{"compound": "the reaction MoO2Br2* + SiH3* → MoO2Br* + SiH3Br* on Mo/Si-terminated tetragonal MoSi2(110)", "method": "rev-vdW-DF2", "remark": "this method missed its lab check; close to its periodic image, so may depend on the cell's size", "energy barrier measured from the isolated adsorbed reactants [eV]": 0.66}
{"compound": "adsorbed-state conversion of Hf(NH)I₄ into Hf(HI)NI₃ on (100)-oriented HfN with hafnium/nitrogen surface termination", "method": "harmonic transition-state theory on RPBE//rev-vdW-DF2", "remark": "the path's real top is probably higher; only an estimate, as no saddle converged", "log₁₀ of the forward rate constant kf (s⁻¹) at 200 °C": -7.1, "log₁₀ of the forward rate constant kf (s⁻¹) at 300 °C": -3.5, "log₁₀ of the forward rate constant kf (s⁻¹) at 400 °C": -0.9, "log₁₀ of the backward rate constant kb (s⁻¹) at 300 °C": 12.6}
{"compound": "2H-MoS₂ (P63/mmc) substitutionally doped with ruthenium to 7.7×10²⁰ cm⁻³ (4.17% of the molybdenum sites)", "system": "bulk layered host, neutral dopants in periodic supercell geometry, lattice held at undoped r2SCAN+rVV10 values, site sym. mm2, w/o SOC", "method": "TASK on r²SCAN+rVV10 geometries", "remark": "not checked against measurements; another form is close in energy, and other methods may prefer it", "conduction-band shift ΔEc relative to the undoped crystal, aligned at the host cores [eV]": 0.029, "fraction of spectral weight preserved at the conduction band edge [%]": 75, "percentage contribution of ruthenium to the conduction band minimum (CBM) [%]": 1.0}
{"compound": "bare (111)-oriented rhodium surface", "system": "C atom (in C2H6Si; bonded to 3 H and Si; one of 2 alike) of the adsorbed product of the step SiMe3* → SiMe2* + Me* (earlier: SiMe3(NMe2) dissociates at its bond to NMe2), θ = 1.01 nm⁻²", "method": "RPBE ΔSCF on r²SCAN+rVV10 geometries", "remark": "not checked against measurements; the product may have lower forms", "core-level C 1s binding-energy shift (relative to C bonded to 3 H and Si in gaseous SiMe3(NMe2), after adding the adsorbate-free surface's work function) [eV]": -1.07}